Calculated properties

r2SCAN run on tetragonal Bi5Ca8S (#82), neutral Bi vacancy (site 1 of 2), 28-atom cell, from the pure elements finished: formation energy = 1.48 eV